Computed values

* Sc₂C (discandium carbide) (P3̄m1), (101̄0) slab, 8.5 Å film: SevenNet-l3i5 (machine-learned potential) surface energy 1.11 J/m²
* Fr₂H₄Pt (I4/mmm), neutral V_H, 28-atom cell, from the pure elements: DFT (PBEsol) formation energy 1.53 eV